DFT results

crystal	symmetry	method	R at λ = 450 nm [%]	R at λ = 550 nm [%]	R at λ = 633 nm [%]	R at λ = 650 nm [%]
PtPb2	I4/mcm	r²SCAN	59	63	66	67